DFT results

We ran DD-r²SCAN on C on O's site in HfO2 (Pca21) (on the O site with 4 Hf neighbours at a mean 2.18 Å, net spin 0 μB at charge +4 and 1 μB at charge +3, in a metastable form at charge +4) (remark: it has rearranged away from the named sites; from an extrapolated curve; such barriers missed their lab check, and real ones can be far lower) and found that its ΔE_b for electron capture, q = +4 (classical, from potential energy curves along the configuration coordinate) is 1.56 eV.
When an In substitutional neighboring an interstitial Ni atom in diamond cubic elemental silicon (net spin moment: 1 μB for charge 0, 0 μB for charge -1, metastable defect configuration for charge 0) is calculated with DD-r²SCAN (remark: depends on the cell's size; from an extrapolated curve; such barriers missed their lab check, and real ones can be far lower), the classical h⁺ capture barrier (CCD curve crossing, q_initial = -1) is 0.76 eV.
When a native O interstitial in rocksalt magnesium monoxide (total magnetic moment 0 μB for q = 0 and 1 μB for q = -1) is calculated with DD-r²SCAN (remark: a lower electronic state was found; one charge is never the lowest (negative U); from an extrapolated curve; such barriers missed their lab check, and real ones can be far lower), the ΔE_b for electron capture, q = 0 (classical, from potential energy curves along the configuration coordinate) is 0.24 eV and the electron capture barrier from Marcus theory (initial charge state 0) is 0.15 eV.
When substitutional N on the O site in rutile germanium oxide (net spin moment: 1 μB for charge +2, 0 μB for charge +1, metastable defect configuration for charge +2) is calculated with HISS (remark: one charge is never the lowest (negative U); the carrier changes its orbital on the way; from an extrapolated curve; such barriers missed their lab check, and real ones can be far lower), the classical h⁺ capture barrier (CCD curve crossing, q_initial = +1) is 0.08 eV.
We ran DD-r²SCAN on substitutional Cd on the Ga site neighboring substitutional Zn on the Ga site in wurtzite gallium mononitride (net spin moment: 1 μB for charge -1, 0 μB for charge -2, metastable defect configuration for charge -2) (remark: the pair isn't bound at some charges; such barriers missed their lab check, and real ones can be far lower) and found that its ΔE_b for electron capture, q = -1 (classical, from potential energy curves along the configuration coordinate) is 1.13 eV, its electron capture barrier from Marcus theory (initial charge state -1) is 1.67 eV and its Marcus-theory energy barrier to hole capture, initial charge -2 is 0.66 eV.
When substitutional Al on the Si site neighboring substitutional O on the N site in beta-trisilicon tetranitride (N sublattice position coordinated by 3 Si atoms, mean separation 1.73 Å, total spin magnetization 0 μB (charge state 0), 1 μB (charge state -1)) is calculated with HISS (remark: one charge is never the lowest (negative U); one vibration describes it poorly; from an extrapolated curve; such barriers missed their lab check, and real ones can be far lower), the ΔE_b for electron capture, q = 0 (classical, from potential energy curves along the configuration coordinate) is 0.77 eV, the electron capture barrier from Marcus theory (initial charge state 0) is 0.43 eV and the Marcus-theory energy barrier to hole capture, initial charge -1 is 0.70 eV.
When substitutional Mg on the Si site neighboring a Si antisite on the C site in 4H-carborundum (on the quasi-cubic site of C and the quasi-cubic site of Si, net spin 1 μB at charge -1 and 0 μB at charge -2) is calculated with HSE (remark: the pair isn't bound at some charges; such barriers missed their lab check, and real ones can be far lower), the ΔE_b for electron capture, q = -1 (classical, from potential energy curves along the configuration coordinate) is 0.15 eV and the electron capture barrier from Marcus theory (initial charge state -1) is 0.15 eV.
When substitutional Ag on the Zn site neighboring a vacant Zn site in wurtzite zinc monoxide (total magnetic moment 1 μB for q = -2 and 0 μB for q = -3) is calculated with HSE (remark: the pair isn't bound at some charges; from an extrapolated curve; such barriers missed their lab check, and real ones can be far lower), the classical h⁺ capture barrier (CCD curve crossing, q_initial = -3) is 1.09 eV.
When substitutional Mg on the In site neighboring a vacant In site in bixbyite indium sesquioxide (6-fold O-coordinated In site (mean distance 2.18 Å) and 6-fold O-coordinated In site (mean distance 2.19 Å), total magnetic moment 4 μB for q = +2 and 3 μB for q = +1) is calculated with HISS (remark: the same atoms are lower as another defect; the host also self-traps holes; such barriers missed their lab check, and real ones can be far lower), the classical h⁺ capture barrier (CCD curve crossing, q_initial = +1) is 0.01 eV and the Marcus-theory energy barrier to hole capture, initial charge +1 is 0.01 eV.
When substitutional W on the Hf site neighboring an interstitial H atom in hafnium zirconate (HfZrO4) (Pc, no. 7) (net spin moment: 2 μB for charge +1, 1 μB for charge 0, metastable defect configuration for charge 0) is calculated with r²SCAN (remark: from an extrapolated curve; such barriers missed their lab check, and real ones can be far lower), the ΔE_b for electron capture, q = +1 (classical, from potential energy curves along the configuration coordinate) is 0.06 eV and the electron capture barrier from Marcus theory (initial charge state +1) is 0.08 eV.
We ran r²SCAN on substitutional S on the O site neighboring a vacant Ga site in β-gallia (C2/m, no. 12) (with the Ga site 4-coordinated by O (⟨d⟩ = 1.84 Å) and the O site 3-coordinated by Ga (⟨d⟩ = 1.87 Å), net spin moment 0 μ_B at q = +1, 1 μ_B at q = 0) (remark: one charge is never the lowest (negative U); the same atoms are lower as another defect; it has rearranged away from the named sites; the host also self-traps holes; such barriers missed their lab check, and real ones can be far lower) and found that its classical h⁺ capture barrier (CCD curve crossing, q_initial = 0) is 0.08 eV.
When a vacant In site neighboring an interstitial H atom in indium gallium zinc oxide (InGaZnO4) (P2/m, no. 10) (cation-ordered structure, In site coordinated by 6 O, average distance 2.19 Å, total magnetic moment 1 μB for q = -1 and 0 μB for q = -2) is calculated with HISS (remark: from an extrapolated curve; such barriers missed their lab check, and real ones can be far lower), the classical h⁺ capture barrier (CCD curve crossing, q_initial = -2) is 0.08 eV.